DFT results

Formula	Symmetry	System	Theory	Remark	Result
gas-phase reaction S(OEt)2 → S(OH)(OEt) + C2H4	-	-	PBE0-D3(BJ)	not checked against measurements	heat of reaction at 298 K (ΔH, negative if exothermic) 82.1 kJ/mol; reaction entropy at 298 K and 1 bar 164 J/(mol K)
gas-phase silylation Cu(dmap)2 + SiH4 → Cu(SiH3)(dmap) + Hdmap	-	Hdmap: 1-dimethylamino-2-propanol, dmap: 1-dimethylamino-2-propoxide	ωB97X-D3(BJ)	-	Cu–Si internuclear separation for the new bond in the first-listed product 2.31 Å; MBO(Cu–Si) for the new bond in the first product 0.94; Hirshfeld charge q(Cu) in the first product 0.47 e; length of the new hydrogen–oxygen bond in the second reaction product 0.97 Å; BO_Mayer(H–O) of the new bond in product 2 0.96
amorphous SiO2 with 4.1 OH per nm²	-	reaction C4H12NSi* + H2 → C4H13NSi + H* at a full inhibitor layer of bis(dimethylamino)dimethylsilane (bound by SiMe2(NMe2)2 + H* → SiC4H12N* + C2H7N; 2.1 per nm²), 1.45 nm² cell, gas at 10 Pa	transition-state theory on ωB97M-V//r2SCAN+rVV10	r2SCAN+rVV10 missed its lab check on layers' densities and losses; one patch of a glass that a learned potential made; the slab has a lower form	Arrhenius parameter Ea for the rate constant from the adsorbed state at 250 °C 2.73 eV; decadic logarithm of the rate coefficient in s⁻¹ for reaction out of the adsorbed state at 250 °C -15.0; log10 kr (reverse reaction, kr in s⁻¹) at 250 °C -3.1; Ea,des of the gaseous product at 250 °C (Arrhenius) 0.59 eV; log10[k_des(product) (s⁻¹)] at 250 °C 11.4; log10 of the reaction probability per surface collision at 250 °C -28.5
bare (110)-oriented molybdenum surface	-	N atom (in C8H24N4Ta; bonded to 2 C and Ta; one of 2 alike) of reacted Ta(NMe2)5 (split into C8H24N4Ta (on Mo) and C2H6N (on Mo)), at a coverage of 0.89/nm²	r2SCAN on r2SCAN+rVV10 geometries	other products may be lower; the hole is probably overscreened in this small cell; a charge-transfer final state, so the main line may lie higher	q_Bader(N) with the core hole (hole charge included) -1.18 e; extra electrons in the adsorbate's Bader volumes with the core hole relative to the ground state (overestimate of charge transfer) 0.88
bare α-Al2O3(0001)	-	ordered monolayer of the carboxylic acid C3H6O2 (R-COOH → RCOO* + H*, R = ethyl, H* on a surface anion)	rev-vdW-DF2	this kind of calculation missed its lab check; at one density or more, a surface atom has sunk, which raises the work function, and another form may be as low	surface coverage that minimizes the energy per molecule (out of 2.56, 3.41 and 5.11) 3.41 molecules/nm²
anatase TiO2(101) without adsorbates	-	reaction Ti* + HCOOH(g) → Ti(HCOO)* + H* (on O) at a top Ti atom (originally bonded to 5 O), simulation cell with a 1.55 nm² cross-section parallel to the surface	rev-vdW-DF2//r2SCAN+rVV10	not checked against measurements	energy change on ligand uptake -1.12 eV
the reaction ScCp2Cl* + H* → ScCpCl* + CpH* on Sc/Si-terminated ScSi(010) (axes c < a < b)	-	-	rev-vdW-DF2	this method missed its lab check; the saddle is only one stage's, and another may be higher; DFT didn't follow the whole path	activation energy relative to the separately adsorbed reactants 1.31 eV
chlorine-on-oxygen substitutional defect in InGaZnO4 (amorphous, low density, 5.53 g/cm³)	-	charge -1, as a chloride ion, with two electrons trapped near it, with Cl bonded to Ga at 2.46 Å, In at 2.57 Å, In at 2.67 Å, In at 2.93 Å	DFT-r2SCAN	a learned potential made the glass	wavenumber of the highest harmonic normal mode of the defect in a frozen host 271 cm^-1; net Bader charge of that chlorine atom -0.68 e
an isolated pair of neutral Tc and I atoms	-	lowest electronic state found, relative to the separate atoms	scalar-relativistic Hartree-Fock	not checked against measurements	interatomic potential at 0.35 Å 8726.4 eV; interatomic potential at 0.4 Å 6015.8 eV; interatomic potential at 0.45 Å 4342.9 eV; interatomic potential at 0.5 Å 3237.3 eV; interatomic potential at 0.6 Å 1861.3 eV; interatomic potential at 0.7 Å 1079.1 eV
one Ta atom on free-standing pristine monolayer 1T-PtS2	-	-	rev-vdW-DF2 on r2SCAN+rVV10 geometries	not checked against measurements	through-plane migration barrier across the sheet from the landing site 2.75 eV
Cu (111), bare	-	H2O adsorbed on a full inhibitor layer of pyridine (bound by pyridine → C5H4N* + ½ H2; 4.7 per nm²), cell footprint 1.48 nm²	transition-state theory on optB88-vdW//r2SCAN+rVV10	r2SCAN+rVV10 missed its lab check on layers' densities and losses	Arrhenius activation energy for molecular desorption (250 °C) 0.21 eV; log10 of the molecular desorption rate constant in s⁻¹ at 150 °C 12.4; log10 of the molecular desorption rate constant in s⁻¹ at 250 °C 12.8
Ca-substituted polar orthorhombic Hf0.5Zr0.5O2 with Ca on 3.12% of cation sites and 1.56% of the O sites vacant to compensate it	-	(001) layer biaxially strained by 0%, one Zr16Hf15CaO63 quasirandom cell, no configurational averaging	r2SCAN+rVV10	-	effective coordination number around Ca 5.9; d_mean(Ca), bond length 2.298 Å; effective coordination number around Hf 6.7; d_mean(Hf), bond length 2.129 Å; effective coordination number around Zr 6.6; d_mean(Zr), bond length 2.143 Å
CHCO adsorbed on the Rh(211) surface	-	-	optB88-vdW//rev-vdW-DF2	the same calculation in rev-vdW-DF2 missed its lab check	E_form (ref. CH4(g), H2O(g), H2(g)) 1.96 eV
CpH adsorbed on Si-terminated hexagonal MoSi2(10-11)	-	-	rev-vdW-DF2	this method missed its lab check on binding energies	harmonic-oscillator adsorption free energy at 10 Pa, 200 °C 0.05 eV; harmonic-oscillator adsorption free energy at 10 Pa, 300 °C 0.32 eV; harmonic-oscillator adsorption free energy at 10 Pa, 400 °C 0.59 eV
Cu3Al	Pmmn	(001) top surface, current in that plane and perpendicular to [100], single crystal with fully diffuse surfaces, with the a axis shorter than b	r2SCAN + a Boltzmann size-effect model	not checked against measurements; its bulk resistivity comes from a calculation that missed its lab check	resistivity of a 5 nm wide square wire at 295 K 20.9 uOhm cm; resistivity of a 10 nm wide square wire at 295 K 13.3 uOhm cm; resistivity of a 20 nm wide square wire at 295 K 9.28 uOhm cm
ligand exchange reaction [Al(H2O)6]³⁺ + C2H4NO2⁻ → [Al(C2H5NO2)(OH)(H2O)4]²⁺ + H2O in water	-	ligand, in any protonation state: glycinate	DLPNO-CCSD(T)/CBS//B3LYP-D4 plus ωB97M-V/SMD solvation with no outer waters	the same calculation in ωB97M-V/SMD missed its lab check; the method's mean absolute error on like measurements is 9.5 log units	decadic logarithm of the complexation constant at 25 °C 19.3
Si(110) with a full monolayer of H, one bound to each top Si atom	-	surface Si atom (bonded to 3 Si, and to O of the adsorbate; level with the adsorbate-free surface's top heavy atom) beside reacted MoO2Cl2 (turned into Cl2HMoO2 (with H from the slab, on Si)), at a coverage of 0.80/nm²	r2SCAN on r2SCAN+rVV10 geometries	other products may be lower	atoms-in-molecules (AIM) charge on Si in the ground state 0.62 e; q_Bader(Si) with the core hole (hole charge included) -0.35 e
Si2N2O in the amorphous state	-	reaction Si-O + H2O → Si-OH + H-O of one molecule with one Si-O bond, for one representative 1.64 Å Si–O bond, attacked Si coordinated by 1 O and 3 N, leaving O by 2 Si, Si–O–Si angle 114°	r2SCAN+rVV10	a learned potential made the glass; other bonds change too	zero-point shift in the energy of the molecular precursor state at the bond (free gas and empty glass as reference) 0.15 eV
β-silicon nitride	-	C_Si-Ge_Si complex, charge -2, C1 symmetry, local vibrational mode: the highest of 2 found about its light atoms, in a phonon gap	RPBE at r2SCAN's lattice	its lab check passed, but had no case like this; further local modes may be missing; may lie within the host's longitudinal optical band	harmonic vibrational frequency 766 cm^-1
the aqueous conversion of [NiCl2(H2O)4]⁺ (octahedral, doublet) to [NiCl2(H2O)3]⁺ (square pyramidal, quartet)	-	balanced by liquid water	ωB97M-V/SMD//B3LYP-D4 with no outer waters	not checked against measurements; spin-contaminated	standard Gibbs energy change at 25 °C 42.9 kJ/mol
Ti(N(CH3)2)2(NH2)Cp adsorbed on N/Ti-terminated TiN(100)	-	-	rev-vdW-DF2	some starts fell apart, so it may be short-lived	minimum adsorbate–surface Ti–N distance 1.97 Å; shortest bond from adsorbate Ti to surface Ti 2.92 Å; minimum adsorbate–surface N–Ti distance 2.19 Å; longest Ti-N bond length in the adsorbate 2.28 Å; d(C–N) in the adsorbate 1.47 Å; longest Ti-C bond length in the adsorbate 2.57 Å
gaseous MoBr4	-	name: molybdenum tetrabromide	ωB97M-V//ωB97X-D3(BJ)	the singlet is spin-contaminated, so the true gap is probably about twice this	electronic energy of the singlet state with respect to the triplet state 0.32 eV
Ru(0001), with a quarter layer of O in hcp hollows (2×2)	-	O atom (in C5O5W; bonded to C, and to Ru of the surface; one of 2 alike) of reacted W(CO)6 (split into C5O5W (on Ru) and CO (on Ru)), coverage 0.99 per nm²	r2SCAN+rVV10	other products may be lower	O–C bond length 1.23 Å; r(O_ads–Ru_surf) 2.13 Å; z − z(top heavy atom of the adsorbate-free surface) 0.9 Å
gas-phase DI channel e⁻ + AlCl2(NC4H8) → 2e⁻ + AlCl(NC4H8)⁺ + Cl	-	ligand: pyrrolidino	PBE0-D3(BJ)//ωB97X-D3(BJ)	not checked against measurements	reaction threshold energy from thermochemistry at 0 K 12.00 eV
amorphous In-Ga-Zn-O (In:Ga:Zn = 2:1:2)	-	Zn atom (bonded to 4 O; to 5 O without the defect; 2.95 Å from the defect) at interstitial H (charge -1; as H on metal; nearest metals Zn at 1.8 Å, In at 1.8 Å, Zn at 3.0 Å, Ga at 3.0 Å and In at 3.0 Å)	DFT-r2SCAN	such values missed their lab check; a learned potential made the glass; usually not the lowest form at this charge; includes a lasting rearrangement of the glass	C_Q(⁶⁷Zn) 19.7 MHz; ηQ 0.47
initially bare monoclinic ZrO2(-111), after replacing 6.8 O per nm² by S	-	1.33 nm² cell	r2SCAN+rVV10	-	mean atoms-in-molecules (AIM) charge by Bader partitioning for added S with Zr coordination number 3 -1.11 e; ⟨d(S–Zr)⟩ for added S bonded to 3 Zr 2.582 Å
In2O3 in the amorphous state	-	hydroxyl's O at an O vacancy holding two H (charge +2)	r2SCAN ΔSCF	a learned potential made the glass; without the cell's charged background, about 0.2 eV higher per unit of positive charge	O 1s BE shift vs. the defect-free film's O mean (average of 4 sites) 2.13 eV; XPS binding-energy shift of O 1s from the oxygen average in the defect-free film (lowest value among 4 sites) 1.76 eV; ΔBE(O 1s) relative to the O mean in the defect-free film (max of 4 sites) 2.65 eV
aqueous SiF3-OSi(OH)F2 + OH⁻ reaction (Si–O cleavage, SiO2 cluster model)	-	microsolvated by 3 extra waters, 1 mol/L etchant, associative route	ωB97M-V/C-PCM//B3LYP-D4	this method missed its lab check; no saddle was found, so a constrained structure stands in for it	relative Gibbs energy of TS1 (Si-O formation, 25 °C, separated reactants taken as zero) -42.8 kJ/mol
amorphous Al2O3 on amorphous In3GaZn2O8	-	O atom (bonded to 1 H at 0.97 Å, 1 Al at 1.96 Å and 2 In at 2.19 to 2.46 Å; bonded to the added H; 0.5 Å into the amorphous Al2O3 from the interface) at interstitial H (charge +1; 1.2 Å into the amorphous Al2O3 from the interface) in a stack	PBEsol ΔSCF on HSE06 geometries	atoms' shifts narrowly missed their lab check; one small model of the interface; includes a wider rearrangement of the stack; includes this model's interface dipole	EB − ⟨EB⟩ for O 1s (average taken inside the amorphous In3GaZn2O8 without the defect) 1.90 eV; initial-state part of ΔEB(O 1s) w.r.t. the mean EB of interior sites in amorphous In3GaZn2O8 with the defect absent 0.83 eV; ΔBE(O 1s), final-state component, w.r.t. avg. BE inside defect-free a-In3GaZn2O8 1.07 eV
gas-phase dissociation ZnCl(OMe)⁻ → Zn(OMe) + Cl⁻	-	-	ωB97M-V//ωB97X-D3(BJ)	not checked against measurements	0 K dissociation energy 1.67 eV
paired Y_Hf and V_O at the 180° DW on (100) in o-HfO2 (Pca2_1)	-	with the tetragonal pattern reversed and the polar layers in register, charge +1, defect at (0, 0, 0) and (0.25, -0.25, 0.25) of the non-polar parent's cell, 3-fold O site, one defect per 51 Å² of wall	LDA on r2SCAN+rVV10 geometries	not checked against measurements; the defect changes its form as the wall passes; uncorrected for its images' field, which can attract the wall	magnitude of the energy change of the defect from one domain to the other 0.015 eV
molybdenum phosphide (MoP)	P-6m2	free-standing 0.48 nm thick (0001) film, 3-layer slab, P-terminated on both sides	PBEsol on rescaled r2SCAN geometries	this method missed its lab check on elements' work functions	workfunction ϕ 5.48 eV